First-principles data

When B trapped at a vacancy of N in WN [No. 221] (B in 6-fold W coordination) is calculated with r2SCAN, the shortest B-W interatomic distance is 2.15 Å, the distance from B to the nearest occupied ideal W lattice site is 2.03 Å and the off-centre distance of B from the nearest N vacancy site is 2.9 Å.